An O atom (neighbours Ga at 1.83 Å (which has 4 O), In at 2.10 Å (4 O), In at 2.19 Å (4 O); 2.53 Å from the defect) at interstitial H (charge -1; as H on metal; nearest metals Ga at 1.7 Å, In at 2.0 Å, In at 2.7 Å, Ga at 3.1 Å and Ga at 3.1 Å) in amorphous InGaZnO4 (cooled at 270 K/ps) was studied in r²SCAN (remark: such values missed their lab check; a learned potential made the glass; usually not the lowest form at this charge), where its quadrupole coupling C_Q of ¹⁷O equals 5.16 MHz and its field-gradient asymmetry η equals 0.19.